1. amorphous In-Ga-Zn oxide (In:Ga:Zn = 1:3:6), O atom (bonded to 1 Ga and 2 Zn; to 1 Ga and 3 Zn without the defect; 2.73 Å from the defect) at an O vacancy (charge 0; the missing O was bonded to 1 Ga and 3 Zn; nearest metals Ga at 1.6 Å, Zn at 1.7 Å, Zn at 1.8 Å, Zn at 2.7 Å and Zn at 3.0 Å): r2SCAN meta-GGA (remark: not checked against measurements; a learned potential made the glass; with the core hole its sign may differ) initial-state O 1s core-level binding energy shift relative to the O average in the defect-free film -0.13 eV, change in the atom's initial-state O 1s binding energy on introducing the defect -0.19 eV
2. the reaction SiH3N(CH3)2* → SiH2N(CH3)2* + H* on Si-terminated PtSi(011) (axes b < a < c) precovered with 6.3 Cl per nm², 1.58 nm² cell: rev-vdW-DF2 (remark: this method missed its lab check on clean surfaces' barriers) reaction barrier measured from the adsorbed reactant 0.85 eV, transition-state energy relative to the gas-phase reactant 0.49 eV
3. reaction Cu(acac)2* → Cu(acac)* + acac* on Al-terminated θ-CuAl2(001) precovered with 1.6 acac per nm², 1.83 nm² cell, acac: acetylacetonate: harmonic transition-state theory on optB88-vdW//rev-vdW-DF2 (remark: the same calculation in rev-vdW-DF2 missed its lab check on clean surfaces' barriers; the surface itself rearranges; the layer rearranges into a higher form than its reference, and a lower one may exist; an adsorbed state may be short-lived; it may split as it lands; the saddle has no imaginary mode on a rigid slab; the saddle is mainly another motion than the bond's breaking; may be too fast, as any rise to the separated fragments isn't counted) log10 of the rate constant of the forward reaction in s⁻¹ at 200 °C 11.4, log10 of the rate constant of the forward reaction in s⁻¹ at 300 °C 11.7, log10 of the rate constant of the forward reaction in s⁻¹ at 400 °C 11.9
4. beta-gallium sesquioxide in C2/m, monoclinic, lithium–iron defect pair (Li_i–Fe_Ga), charge +1, spin 5/2, on the Ga site with 6 O at a mean 2.00 Å, about C1 symmetry, nucleus: O with 2 Ga at 1.84 Å and 1 Fe at 1.95 Å, 1.95 Å from the atom with the most spin: HSE06 hybrid DFT principal component of A(¹⁷O) with the smallest absolute value -12.4 MHz, oxygen-17 hyperfine interaction tensor eigenvalue with the middle absolute value -15.4 MHz, largest-magnitude principal value of the ¹⁷O hyperfine tensor -19.6 MHz, core-polarization contribution to the ¹⁷O isotropic hyperfine coupling constant 2.83 MHz
5. the gas-phase oxidative addition Rh(CH2CHCH2)(CO)2 + PH3 → RhH(CH2CHCH2)(PH2)(CO)2: transition-state theory with Eckart tunneling on CCSD(T)//ωB97X-D3(BJ) (remark: the same calculation in ωB97M-V missed its lab check on rates; part of the path wasn't followed, so the barrier may be higher; may be far slower at low pressure; its basis overbinds saddles with such heavy atoms, so the barrier is probably too low) decadic logarithm of the reaction rate constant in cm³ per molecule per second at 100 °C in the high-pressure limit -19.2, decadic logarithm of the reaction rate constant in cm³ per molecule per second at 200 °C in the high-pressure limit -18.0, decadic logarithm of the reaction rate constant in cm³ per molecule per second at 300 °C in the high-pressure limit -17.2, decadic logarithm of the reaction rate constant in cm³ per molecule per second at 400 °C in the high-pressure limit -16.6
6. restructured amorphous Si3N4 with fluorine and NH, one impact of a neutral 50 eV Ar atom, 0 K slab, normal-incidence trajectory whose line lies 0.33 Å from H 1.0 Å under the top and 0.78 Å from N 1.8 Å under the top: r2SCAN molecular dynamics (remark: one trajectory, not a mean; a learned potential made the glass) minimum projectile–F separation during the impact 2.16 Å, minimum projectile–H separation during the impact 1.30 Å, minimum projectile–N separation during the impact 1.67 Å, minimum projectile–Si separation during the impact 1.83 Å, max. recoil energy (target Si atoms) 2.78 eV, max. recoil energy (target N atoms) 8.54 eV
7. 4H-carborundum in P63mc, hexagonal, nitrogen–sulfur defect pair (N_i–S_C), at a hexagonal (h) C lattice site, total spin moment 0 μB in the +1 charge state and 1 μB in the 0 charge state, a metastable rather than ground state in the 0 charge state: HISS (remark: one charge is never the lowest (negative U); such values missed their lab check) Franck–Condon shift d_FC in charge state +1, from the geometry of charge state 0 0.76 eV, S_HR in charge state +1, from the geometry of charge state 0 12, effective phonon energy at charge +1, +1/0 configuration coordinate 58 meV, effective phonon energy at charge 0, +1/0 configuration coordinate 49 meV, free-to-bound emission linewidth at 0 K (hole capture in charge state 0) 0.54 eV
8. single Ir_ad on bare, dimerized Ge(100) (buckled, p(2×2)), any adsorbate–surface reaction included: HSE06+D3(BJ)//r2SCAN+rVV10 (remark: the same calculation in r2SCAN+rVV10 missed its lab check; may include a change of the surface itself; an atom lies within the surface; it reacts with the surface, and a lower structure may well be missing) energy gain on adsorption of an isolated atom, E(slab) + E(free atom) − E(adatom/slab) 6.33 eV